{"compound": "NaNiF3", "space_group": "Cmcm", "method": "r²SCAN, with faces that a learned potential relaxed and DFT didn't", "formation energy of a 5 nm particle, from slabs that a learned potential relaxed and DFT didn't [eV per atom]": -2.500}
{"compound": "YPS4", "space_group": "P-1", "method": "r²SCAN+rVV10", "formation energy [eV per atom]": -1.2}
{"compound": "Ge1 Nb1 S2", "space_group": "#187", "system": "(10-13)-oriented surface", "method": "r²SCAN", "surface energy [J/m²]": 0.1}
{"compound": "T′-La2PdO4", "space_group": "#139", "method": "r²SCAN", "magnetic moment [μB per atom]": 0.0}
{"compound": "CaAl2Si2-type BaCd2As2", "space_group": "#164", "method": "r²SCAN+rVV10", "formation energy [eV per atom]": -0.8}
{"compound": "C1 I2 La2", "space_group": "#166", "method": "r²SCAN+rVV10", "density [g/cm³]": 5.73, "energy above competing phases [meV/atom]": 168, "cohesive energy [eV/atom]": 4.91}
{"compound": "La1 Ni4 Sr1", "space_group": "#216", "method": "r²SCAN+rVV10", "density [g/cm³]": 7.94, "energy above competing phases [meV/atom]": 116, "cohesive energy [eV/atom]": 4.39, "states at Fermi level [per eV per atom]": 0.84}
{"compound": "Tl2ZrBr6", "space_group": "P4/mnc", "method": "DD-r²SCANH with spin-orbit coupling", "excess of the least direct gap over the band gap by DD-r2SCANH [eV]": 0.12}
{"compound": "C1 N1 V2", "space_group": "#194", "method": "r²SCAN+rVV10", "density [g/cm³]": 6.13, "cohesive energy [eV/atom]": 6.51, "states at Fermi level [per eV per atom]": 0.53}
{"compound": "As1 Se2 Tl1", "space_group": "#1", "method": "r²SCAN", "magnetic moment [μB per atom]": 0.0}
{"compound": "Bi1 Cu3 Se4 Tl2", "space_group": "#11", "method": "HSE", "computed least direct gap [eV]": 0.73}
{"compound": "Hg3UCl12", "space_group": "P-31m", "system": "(0001) surface", "method": "HSE06, with the vacuum from r²SCAN+rVV10", "ionisation energy by HSE06 [eV]": 8.40, "electron affinity by HSE06 at the most stable face [eV]": 5.63}